DFT results

Q: What does r2SCAN meta-GGA give for three-coordinated Si defect (2 × Si, 1 × O neighbors) near the interface of Si(001) with Al2O3 (0.6 Å into the Si from interface 2, the lower (001) face of Si against Al2O3, total charge 0, reaction: Si-H + HF → Si-F + H2) (remark: one path at one site in one model; not checked against measurements)?
A: The initial-state energy relative to the isolated neutral passivated site and gas-phase HF is 0.02 eV, the relative energy of the final state (zero = neutral passivated site alone + HF gas) is -1.16 eV and the asymptotic reaction energy (separated reactants to separated products) is -1.36 eV.